DFT results

compound & case & functional & remark & core-level Hf 4f7/2 binding energy (from the vacuum level of the adsorbate-free surface, calibrated to one measured line) [eV] \\
\hline
fluorinated (-111) facet of m-HfO$_{2}$ (θ_F = 18.3 nm⁻²) & surface Hf atom (bonded to 4 F and 4 O; 2.3 Å below the adsorbate-free surface's top heavy atom) beside intact adsorbed MeOH, surface concentration Γ = 0.76 nm⁻² & PBEsol ΔSCF on r²SCAN+rVV10 geometries & its lab check passed, but had no case like this; the surface is metastable, as it has a lower form; its calibration, in a metal, may not carry over; a bond of the surface opens; less sure for a transition metal in a compound & 24.33 \\